When the reaction OH* + BuSH → SBu* + H2O (BuSH = butanethiol) on Cu2O(100) with 5.6×10¹⁴ cm⁻² bridging OH (copper native oxide model) (in-plane cell area 1.43 nm²) is calculated with optB88-vdW//r²SCAN+rVV10 (remark: not checked against measurements; the gaseous product is hardly bound there), the energy change of reaction from isolated reactants to adsorbed products is -0.69 eV.
We ran PBE0-D3(BJ)/SMD//B3LYP-D4 with no outer waters on the aqueous conversion of [Ga(NH3)5(H2O)]³⁺ (octahedral, singlet) to [Ga(NH3)5]³⁺ (trigonal bipyramidal, singlet) (reaction balanced with liquid water) (remark: not checked against measurements) and found that its ΔG°(25 °C) is 12.4 kJ/mol.
When solid Co(C5Me5)2 (molecular crystal, space group Cmce, 2 formula units per primitive cell) is calculated with rev-vdW-DF2 (remark: this method missed its lab check on differences between like compounds; probably too high, as the crystal has no thermal expansion or disorder; the crystal has an imaginary mode; a very soft mode may overstate the entropy and pressure), the S_gas − S_solid at 298 K and 1 bar is 216 J/(mol K).
When the isolated neutral B–Cl diatomic system (lowest-energy electronic solution found, vs. two non-interacting atoms) is calculated with scalar-relativistic ωB97M-V (remark: not checked against measurements), the interaction potential at an internuclear distance of 0.3 Å is 923.3 eV, the interaction potential at an internuclear distance of 0.35 Å is 642.3 eV, the interaction potential at an internuclear distance of 0.4 Å is 458.7 eV, the interaction potential at an internuclear distance of 0.45 Å is 336.6 eV, the interaction potential at an internuclear distance of 0.5 Å is 253.9 eV and the interaction potential at an internuclear distance of 0.6 Å is 156.1 eV.
We ran HSE06 on monoclinic (P21/c) Hf0.5Zr0.5O2 with Be on 9.38% of the cation sites and compensating vacancies on 4.69% of the O sites (stress-free, one quasi-random Zr15Hf14Be3O61 cell) and found that its direction-averaged clamped-strain static permittivity is 16.8, its smallest eigenvalue of the static ε_r tensor at zero strain change is 15.0, its middle principal static relative permittivity at fixed strain is 17.3 and its largest principal static dielectric constant at fixed strain is 18.2.
When the aqueous complexation reaction [TiO(OH)4]²⁻ + C3H4O4 = [TiO(C3H2O4)(OH)2]²⁻ + 2 H2O (ligand, in any protonation state: malonate) is calculated with PBE0-D3(BJ)/SMD//B3LYP-D4 with 12 explicit outer waters (remark: not checked against measurements, and ωB97M-V/SMD's mean absolute error on binding constants is 1.8 log units), the log10 equilibrium constant (25 °C) is 15.4.
When a V_Si center in zinc blende GeSi (F-43m) (an ordered alloy, charge -2, spin 1, about C3v symmetry, nucleus: Si with 4 Ge at 2.40 to 2.44 Å, 2.44 Å from the atom with the most spin, mean of 6 alike) is calculated with r²SCAN on HSE06 geometries (remark: the ground state is unsure), the atomic spin population (Voronoi partitioning) is 0.056 electrons.
We ran PBE0-D3(BJ)//ωB97X-D3(BJ) on the gas-phase ion-pair formation e⁻ + MeNO2 → CH2NO2⁺ (rearranged) + H⁻ + e⁻ (parent molecule: nitromethane) (remark: not checked against measurements) and found that its thermochemical threshold E_th(0 K) is 12.82 eV.